crystal & case & functional & remark & result \\
\hline
reaction Ir(MeCp)* → Ir(cyclo[C(CH2)CHCHCHCH])* + H* on Ir(100) & - & rev-vdW-DF2 & this method puts whole depositions too far uphill; an adsorbate's ring lies on the surface, and has nearly left its metal & ΔrE for separately adsorbed species -0.53 eV \\
α-cristobalite SiO2(101) with 4.9 Q3 silanols per nm² & etch step (*O)2(*S)SiF + HF(g) + NH3(g) → (*O)(*S)SiF2 + *OH + NH3(g) (HF breaking the Si-O back bond, with NH3 as the proton's relay; S in place of one of the site's O neighbours), 1.63 nm² cell & RPBE//r²SCAN+rVV10 & not checked against measurements; the product is barely a minimum & energy of the adsorbed products relative to the separated reactants, before desorption 0.35 eV \\
dissociation of adsorbed Al(CH3)I into adsorbed AlI and CH3 on Al/Cu-terminated η2-CuAl(001) (axis setting b < c < a) & - & RPBE//rev-vdW-DF2 & this method puts whole depositions too far uphill & ΔrE for separately adsorbed species 0.00 eV \\
otherwise clean Ge(001)-2×1 & reaction BCl2* → BCl* + Cl* (decomposition of an adsorbed fragment; the group's Cl moves to a surface Ge atom that is three or more bonds from its site, and its B atom bonds to a surface Ge atom that is bonded to its site) at neighbouring atoms of two dimers in one row (Ge-BCl2 and Ge-Cl), 2.56 nm² cell & r²SCAN+rVV10 & not checked against measurements; other bonds change too & reaction energy 0.22 eV \\
the reaction Ti(CH3)2Cp2* → Ti(CH3)Cp2* + CH3* on Si/Ti-terminated C54-TiSi2(131) (axes a < b < c) & - & rev-vdW-DF2 & this method puts whole depositions too far uphill; an adsorbate's ring lies on the surface, and has nearly left its metal & ΔrE for separately adsorbed species -1.23 eV \\
reaction Al(CH3CH(CH2)CH3)3I* → Al(CH3CH(CH2)CH3)2I* + CH3CH(CH2)CH3* on Al-terminated D023-ZrAl3(110) & - & optB88-vdW//rev-vdW-DF2 & this method puts whole depositions too far uphill; an adsorbate has partly split & ΔrE for separately adsorbed species -0.21 eV \\
reaction Al(N(CH3)2)(acac)* → Al(acac)* + N(CH3)2* on Al-terminated Ni2Al3(10-11) & acac: acetylacetonate & optB88-vdW//rev-vdW-DF2 & this method puts whole depositions too far uphill & ΔrE for separately adsorbed species 0.00 eV \\